Computed values

α-antimony telluride / r2SCAN / mass per unit volume: 6.08 g/cm^3 / ΔE vs. competing phases: -36 meV per atom / E<sub>coh</sub> per atom: 2.51 eV atom⁻¹; vs experiment: density 6.57 g/cm³, cohesive energy 2.53 eV per atom (heats of formation)
rhombohedral NdGaTe<sub>2</sub> in R-3m / r²SCAN+rVV10 / mass per unit volume: 6.04 g/cm^3 / ΔE vs. competing phases: 121 meV per atom
hexagonal lithium arsenide in P6<sub>3</sub>/mmc / r²SCAN+U+rVV10 / mass per unit volume: 2.51 g/cm^3 / ΔE vs. competing phases: -110 meV per atom; vs experiment: density 2.42 g/cm³ (Na3As type)
chalcopyrite BeSiAs<sub>2</sub> / r2SCAN / mass per unit volume: 4.09 g/cm^3 / ΔE vs. competing phases: -116 meV per atom / E<sub>coh</sub> per atom: 3.84 eV atom⁻¹
cubic Zr<sub>6</sub>Ru<sub>7</sub>Ga<sub>16</sub> in Fm-3m / r2SCAN / mass per unit volume: 8.41 g/cm^3 / ΔE vs. competing phases: 64 meV per atom / E<sub>coh</sub> per atom: 4.78 eV atom⁻¹ / D(E<sub>F</sub>): 0.41 per eV per atom
Nb3BeC in Cmcm / r2SCAN / mass per unit volume: 7.22 g/cm^3 / ΔE vs. competing phases: -11 meV per atom / E<sub>coh</sub> per atom: 6.58 eV atom⁻¹ / D(E<sub>F</sub>): 0.46 per eV per atom
LiScVO4 in Imma / r2SCAN / mass per unit volume: 3.61 g/cm^3 / ΔE vs. competing phases: 78 meV per atom / E<sub>coh</sub> per atom: 6.06 eV atom⁻¹
Sr5Bi2Sb2 in Cmce / r²SCAN+rVV10 / mass per unit volume: 5.61 g/cm^3 / ΔE vs. competing phases: 8 meV per atom / E<sub>coh</sub> per atom: 3.44 eV atom⁻¹